* homogeneous gas reaction in which SiBr4 and SiH2I2 swap ligands to yield SiBr3I and SiH2BrI: transition-state theory with Eckart tunneling on ωB97M-V//ωB97X-D3(BJ) (remark: not checked against measurements) decadic logarithm of the reaction rate constant in cm³ per molecule per second at 100 °C in the high-pressure limit -40.2, decadic logarithm of the reaction rate constant in cm³ per molecule per second at 200 °C in the high-pressure limit -34.9, decadic logarithm of the reaction rate constant in cm³ per molecule per second at 300 °C in the high-pressure limit -31.5, decadic logarithm of the reaction rate constant in cm³ per molecule per second at 400 °C in the high-pressure limit -29.0
* gas-phase protolysis Rh(hfac)(CO)2 + CH3CH(CH3)OH → Rh(CH3CH(CH3)O)(CO)2 + Hhfac, Hhfac: hexafluoroacetylacetone (enol), hfac: hexafluoroacetylacetonate: transition-state theory with Eckart tunneling on r²SCAN-D4//ωB97X-D3(BJ) (remark: the same calculation in ωB97M-V missed its lab check on rates; a lower saddle may exist) decadic logarithm of the reaction rate constant in cm³ per molecule per second at 100 °C in the high-pressure limit -34.4, decadic logarithm of the reaction rate constant in cm³ per molecule per second at 200 °C in the high-pressure limit -30.4, decadic logarithm of the reaction rate constant in cm³ per molecule per second at 300 °C in the high-pressure limit -27.8, decadic logarithm of the reaction rate constant in cm³ per molecule per second at 400 °C in the high-pressure limit -26.0
* gas-phase ligand exchange ScCl3 + Si(CH3)3(N(CH3)2) → Sc(N(CH3)2)Cl2 + SiCl(CH3)3: transition-state theory with Eckart tunneling on PW6B95-D3(BJ)//ωB97X-D3(BJ) (remark: not checked against measurements; overstated, as the saddle lies below the reactants; the pair may be trapped as a complex) decadic logarithm of the reaction rate constant in cm³ per molecule per second at 100 °C in the high-pressure limit -17.2, decadic logarithm of the reaction rate constant in cm³ per molecule per second at 200 °C in the high-pressure limit -17.0, decadic logarithm of the reaction rate constant in cm³ per molecule per second at 300 °C in the high-pressure limit -16.9, decadic logarithm of the reaction rate constant in cm³ per molecule per second at 400 °C in the high-pressure limit -16.7
* the gas-phase protolysis Ta(CH3)Cl2F2 + HF → TaCl2F3 + CH4: transition-state theory with Eckart tunneling on CCSD(T)//ωB97X-D3(BJ) (remark: the same calculation in ωB97M-V missed its lab check on rates; its basis overbinds saddles with such heavy atoms, so the barrier is probably too low) decadic logarithm of the reaction rate constant in cm³ per molecule per second at 100 °C in the high-pressure limit -16.4, decadic logarithm of the reaction rate constant in cm³ per molecule per second at 200 °C in the high-pressure limit -15.9, decadic logarithm of the reaction rate constant in cm³ per molecule per second at 300 °C in the high-pressure limit -15.5, decadic logarithm of the reaction rate constant in cm³ per molecule per second at 400 °C in the high-pressure limit -15.2
* gas-phase Ir(hfac)(CO) + CH3CH2I oxidative addition yielding Ir(C2H5)(hfac)I(CO), hfac: hexafluoroacetylacetonate: transition-state theory with Eckart tunneling on r²SCAN-D4//ωB97X-D3(BJ) (remark: the same calculation in ωB97M-V missed its lab check on rates; overstated, as the saddle lies below the reactants; may be far slower at low pressure; backside and radical paths weren't searched) decadic logarithm of the reaction rate constant in cm³ per molecule per second at 100 °C in the high-pressure limit -9.7, decadic logarithm of the reaction rate constant in cm³ per molecule per second at 200 °C in the high-pressure limit -9.6, decadic logarithm of the reaction rate constant in cm³ per molecule per second at 300 °C in the high-pressure limit -9.6, decadic logarithm of the reaction rate constant in cm³ per molecule per second at 400 °C in the high-pressure limit -9.7
* gas-phase proton-transfer reaction SiHCl3 + CH3CH2OH → SiCl3OCH2CH3 + H2: transition-state theory with Eckart tunneling on PW6B95-D3(BJ)//ωB97X-D3(BJ) (remark: the same calculation in ωB97M-V missed its lab check on rates) decadic logarithm of the reaction rate constant in cm³ per molecule per second at 100 °C in the high-pressure limit -29.9, decadic logarithm of the reaction rate constant in cm³ per molecule per second at 200 °C in the high-pressure limit -26.8, decadic logarithm of the reaction rate constant in cm³ per molecule per second at 300 °C in the high-pressure limit -24.8, decadic logarithm of the reaction rate constant in cm³ per molecule per second at 400 °C in the high-pressure limit -23.3
* the gas-phase protolysis HfFI3 + HI → HfI4 + HF: transition-state theory with Eckart tunneling on CCSD(T)//ωB97X-D3(BJ) (remark: the same calculation in ωB97M-V missed its lab check on rates; its basis overbinds saddles with such heavy atoms, so the barrier is probably too low) decadic logarithm of the reaction rate constant in cm³ per molecule per second at 100 °C in the high-pressure limit -19.8, decadic logarithm of the reaction rate constant in cm³ per molecule per second at 200 °C in the high-pressure limit -18.6, decadic logarithm of the reaction rate constant in cm³ per molecule per second at 300 °C in the high-pressure limit -17.7, decadic logarithm of the reaction rate constant in cm³ per molecule per second at 400 °C in the high-pressure limit -17.1
* oxidative addition reaction IrH(CO)3 + CH3CH2I → IrH(C2H5)I(CO)3 in the gas phase: transition-state theory with Eckart tunneling on ωB97M-V//ωB97X-D3(BJ) (remark: this method missed its lab check on rates; may be far slower at low pressure; backside and radical paths weren't searched) decadic logarithm of the reaction rate constant in cm³ per molecule per second at 100 °C in the high-pressure limit -31.0, decadic logarithm of the reaction rate constant in cm³ per molecule per second at 200 °C in the high-pressure limit -27.7, decadic logarithm of the reaction rate constant in cm³ per molecule per second at 300 °C in the high-pressure limit -25.6, decadic logarithm of the reaction rate constant in cm³ per molecule per second at 400 °C in the high-pressure limit -24.0
* gas-phase protolysis TaH3Cp2 + HCOOH → TaH3(HCOO)Cp + CpH: transition-state theory with Eckart tunneling on PBE0-D3(BJ)//ωB97X-D3(BJ) (remark: the same calculation in ωB97M-V missed its lab check on rates; part of the path wasn't followed, so the barrier may be higher) decadic logarithm of the reaction rate constant in cm³ per molecule per second at 100 °C in the high-pressure limit -34.3, decadic logarithm of the reaction rate constant in cm³ per molecule per second at 200 °C in the high-pressure limit -30.0, decadic logarithm of the reaction rate constant in cm³ per molecule per second at 300 °C in the high-pressure limit -27.2, decadic logarithm of the reaction rate constant in cm³ per molecule per second at 400 °C in the high-pressure limit -25.2
* gas-phase ligand exchange MoCp2Cl2 + AlH3 → MoHCpCl2 + AlH2Cp: transition-state theory with Eckart tunneling on ωB97M-V//ωB97X-D3(BJ) (remark: not checked against measurements; a lower saddle may exist; needs a change of spin, so may be far slower; another path, which needs no crossing of spins, may set the rate) log10 of the high-pressure-limit rate constant (cm³ molecule⁻¹ s⁻¹) for the triplet pathway at 100 °C -17.0, log10 of the high-pressure-limit rate constant (cm³ molecule⁻¹ s⁻¹) for the triplet pathway at 200 °C -16.3, log10 of the high-pressure-limit rate constant (cm³ molecule⁻¹ s⁻¹) for the triplet pathway at 300 °C -15.8, log10 of the high-pressure-limit rate constant (cm³ molecule⁻¹ s⁻¹) for the triplet pathway at 400 °C -15.5
* gas-phase ligand exchange Pt(acac)2 + SiH(CH3)3 → PtH(acac) + Si(CH3)3(OC(CH3)(CHC(CH3)(O))), acac: acetylacetonate: transition-state theory with Eckart tunneling on ωB97M-V//ωB97X-D3(BJ) (remark: not checked against measurements) decadic logarithm of the reaction rate constant in cm³ per molecule per second at 100 °C in the high-pressure limit -28.0, decadic logarithm of the reaction rate constant in cm³ per molecule per second at 200 °C in the high-pressure limit -25.0, decadic logarithm of the reaction rate constant in cm³ per molecule per second at 300 °C in the high-pressure limit -23.1, decadic logarithm of the reaction rate constant in cm³ per molecule per second at 400 °C in the high-pressure limit -21.7
* gas-phase silylation Mo((CH3)3CN)2Cl2 + SiH4 → Mo((CH3)3CN)2(SiH3)Cl + HCl: transition-state theory with Eckart tunneling on r²SCAN-D4//ωB97X-D3(BJ) (remark: not checked against measurements) decadic logarithm of the reaction rate constant in cm³ per molecule per second at 100 °C in the high-pressure limit -31.1, decadic logarithm of the reaction rate constant in cm³ per molecule per second at 200 °C in the high-pressure limit -27.4, decadic logarithm of the reaction rate constant in cm³ per molecule per second at 300 °C in the high-pressure limit -24.9, decadic logarithm of the reaction rate constant in cm³ per molecule per second at 400 °C in the high-pressure limit -23.1
* gas-phase addition of GeH4 to OsO4 to form OsO2(GeH3O)(OH): transition-state theory with Eckart tunneling on PW6B95-D3(BJ)//ωB97X-D3(BJ) (remark: not checked against measurements; may be far slower at low pressure) decadic logarithm of the reaction rate constant in cm³ per molecule per second at 100 °C in the high-pressure limit -20.7, decadic logarithm of the reaction rate constant in cm³ per molecule per second at 200 °C in the high-pressure limit -18.9, decadic logarithm of the reaction rate constant in cm³ per molecule per second at 300 °C in the high-pressure limit -17.7, decadic logarithm of the reaction rate constant in cm³ per molecule per second at 400 °C in the high-pressure limit -16.9
* the gas-phase protolysis PtF6 + HN(CH3)2 → Pt(N(CH3)2)F5 + HF: transition-state theory with Eckart tunneling on PW6B95-D3(BJ)//ωB97X-D3(BJ) (remark: the same calculation in ωB97M-V missed its lab check on rates; in ωB97M-V at 300 °C it's limited by collisions, so only an upper bound; needs a change of spin, so may be far slower; overstated, as the saddle lies below the reactants; strong spin-orbit coupling is left out) log10 of the high-pressure-limit rate constant (cm³ molecule⁻¹ s⁻¹) for the triplet pathway at 100 °C -9.5, log10 of the high-pressure-limit rate constant (cm³ molecule⁻¹ s⁻¹) for the triplet pathway at 200 °C -9.4, log10 of the high-pressure-limit rate constant (cm³ molecule⁻¹ s⁻¹) for the triplet pathway at 300 °C -9.4, log10 of the high-pressure-limit rate constant (cm³ molecule⁻¹ s⁻¹) for the triplet pathway at 400 °C -9.3
* gas-phase proton-transfer reaction SiCl4 + CH3C(O)OH → SiCl3OC(CH3)(O) + HCl: transition-state theory with Eckart tunneling on PBE0-D3(BJ)//ωB97X-D3(BJ) (remark: the same calculation in ωB97M-V missed its lab check on rates; part of the path wasn't followed, so the barrier may be higher) decadic logarithm of the reaction rate constant in cm³ per molecule per second at 100 °C in the high-pressure limit -22.4, decadic logarithm of the reaction rate constant in cm³ per molecule per second at 200 °C in the high-pressure limit -20.8, decadic logarithm of the reaction rate constant in cm³ per molecule per second at 300 °C in the high-pressure limit -19.8, decadic logarithm of the reaction rate constant in cm³ per molecule per second at 400 °C in the high-pressure limit -19.0
* gas-phase proton-transfer reaction WO2Cl2 + H2O2 → WO2(OOH)Cl + HCl: transition-state theory with Eckart tunneling on PBE0-D3(BJ)//ωB97X-D3(BJ) (remark: the same calculation in ωB97M-V missed its lab check on rates) decadic logarithm of the reaction rate constant in cm³ per molecule per second at 100 °C in the high-pressure limit -20.2, decadic logarithm of the reaction rate constant in cm³ per molecule per second at 200 °C in the high-pressure limit -19.1, decadic logarithm of the reaction rate constant in cm³ per molecule per second at 300 °C in the high-pressure limit -18.3, decadic logarithm of the reaction rate constant in cm³ per molecule per second at 400 °C in the high-pressure limit -17.7
* gas-phase abstraction Ru(p-cymene)(1,3-cyclohexadiene) + CH3 → Ru(cyclo[C(C(CH3)2)CHCHC(CH3)CHCH])(1,3-cyclohexadiene) + CH4, chd: 1,3-cyclohexadiene, cymene: p-cymene: transition-state theory with Eckart tunneling on PBE0-D3(BJ)//ωB97X-D3(BJ) (remark: not checked against measurements) decadic logarithm of the reaction rate constant in cm³ per molecule per second at 100 °C in the high-pressure limit -15.3, decadic logarithm of the reaction rate constant in cm³ per molecule per second at 200 °C in the high-pressure limit -15.0, decadic logarithm of the reaction rate constant in cm³ per molecule per second at 300 °C in the high-pressure limit -14.7, decadic logarithm of the reaction rate constant in cm³ per molecule per second at 400 °C in the high-pressure limit -14.4
* the gas-phase addition RuOF4 + N2H4 → Ru(NH2NH)(OH)F4: transition-state theory with Eckart tunneling on PBE0-D3(BJ)//ωB97X-D3(BJ) (remark: not checked against measurements; needs a change of spin, so may be far slower; another path, which needs no crossing of spins, may set the rate; overstated, as the saddle lies below the reactants; may be far slower at low pressure) log10 of the high-pressure-limit rate constant (cm³ molecule⁻¹ s⁻¹) for the triplet pathway at 100 °C -11.9, log10 of the high-pressure-limit rate constant (cm³ molecule⁻¹ s⁻¹) for the triplet pathway at 200 °C -12.0, log10 of the high-pressure-limit rate constant (cm³ molecule⁻¹ s⁻¹) for the triplet pathway at 300 °C -12.0, log10 of the high-pressure-limit rate constant (cm³ molecule⁻¹ s⁻¹) for the triplet pathway at 400 °C -12.0
* gas-phase proton-transfer reaction Al(CH3O)(CH3)2 + CH3OH → Al(CH3O)2(CH3) + CH4: transition-state theory with Eckart tunneling on PW6B95-D3(BJ)//ωB97X-D3(BJ) (remark: the same calculation in ωB97M-V missed its lab check on rates; overstated, as the saddle lies below the reactants) decadic logarithm of the reaction rate constant in cm³ per molecule per second at 100 °C in the high-pressure limit -13.2, decadic logarithm of the reaction rate constant in cm³ per molecule per second at 200 °C in the high-pressure limit -13.5, decadic logarithm of the reaction rate constant in cm³ per molecule per second at 300 °C in the high-pressure limit -13.6, decadic logarithm of the reaction rate constant in cm³ per molecule per second at 400 °C in the high-pressure limit -13.7
* homogeneous gas reaction Ti(CH3)Cl3 + O → Ti(CH2)Cl3 + OH (abstraction by O): transition-state theory with Eckart tunneling on PBE0-D3(BJ)//ωB97X-D3(BJ) (remark: not checked against measurements; a lower saddle may exist) decadic logarithm of the reaction rate constant in cm³ per molecule per second at 100 °C in the high-pressure limit -12.4, decadic logarithm of the reaction rate constant in cm³ per molecule per second at 200 °C in the high-pressure limit -12.3, decadic logarithm of the reaction rate constant in cm³ per molecule per second at 300 °C in the high-pressure limit -12.1, decadic logarithm of the reaction rate constant in cm³ per molecule per second at 400 °C in the high-pressure limit -12.0
* gas-phase insertion pathway from AlF3 + SiHCl to Al(SiHClF)F2: transition-state theory with Eckart tunneling on r²SCAN-D4//ωB97X-D3(BJ) (remark: the same calculation in ωB97M-V missed its lab check on rates; in ωB97M-V at 300 °C it's limited by collisions, so only an upper bound; overstated, as the saddle lies below the reactants; may be far slower at low pressure) decadic logarithm of the reaction rate constant in cm³ per molecule per second at 100 °C in the high-pressure limit -9.4, decadic logarithm of the reaction rate constant in cm³ per molecule per second at 200 °C in the high-pressure limit -9.4, decadic logarithm of the reaction rate constant in cm³ per molecule per second at 300 °C in the high-pressure limit -9.3, decadic logarithm of the reaction rate constant in cm³ per molecule per second at 400 °C in the high-pressure limit -9.3
* the gas-phase ligand exchange SiHCl(CH3)2 + Al(CH3)3 → SiH(CH3)3 + Al(CH3)2Cl: transition-state theory with Eckart tunneling on ωB97M-V//ωB97X-D3(BJ) (remark: not checked against measurements) decadic logarithm of the reaction rate constant in cm³ per molecule per second at 100 °C in the high-pressure limit -26.6, decadic logarithm of the reaction rate constant in cm³ per molecule per second at 200 °C in the high-pressure limit -24.2, decadic logarithm of the reaction rate constant in cm³ per molecule per second at 300 °C in the high-pressure limit -22.5, decadic logarithm of the reaction rate constant in cm³ per molecule per second at 400 °C in the high-pressure limit -21.4
* gas-phase ligand exchange Ru(acac)2(CO)2 + AlCl3 → Ru(acac)Cl(CO)2 + Al(acac)Cl2, acac: acetylacetonate: transition-state theory with Eckart tunneling on PW6B95-D3(BJ)//ωB97X-D3(BJ) (ωB97X-V for some structures) (remark: not checked against measurements; in ωB97M-V at 300 °C it's limited by collisions, so only an upper bound; overstated, as the saddle lies below the reactants) decadic logarithm of the reaction rate constant in cm³ per molecule per second at 100 °C in the high-pressure limit -9.6, decadic logarithm of the reaction rate constant in cm³ per molecule per second at 200 °C in the high-pressure limit -9.6, decadic logarithm of the reaction rate constant in cm³ per molecule per second at 300 °C in the high-pressure limit -9.6, decadic logarithm of the reaction rate constant in cm³ per molecule per second at 400 °C in the high-pressure limit -9.5
* homogeneous gas reaction in which IrCl3 and SiH2Cl2 swap ligands to yield IrHCl2 and SiHCl3: transition-state theory with Eckart tunneling on r²SCAN-D4//ωB97X-D3(BJ) (remark: not checked against measurements; overstated, as the saddle lies below the reactants; strong spin-orbit coupling is left out) decadic logarithm of the reaction rate constant in cm³ per molecule per second at 100 °C in the high-pressure limit -9.6, decadic logarithm of the reaction rate constant in cm³ per molecule per second at 200 °C in the high-pressure limit -9.5, decadic logarithm of the reaction rate constant in cm³ per molecule per second at 300 °C in the high-pressure limit -9.5, decadic logarithm of the reaction rate constant in cm³ per molecule per second at 400 °C in the high-pressure limit -9.5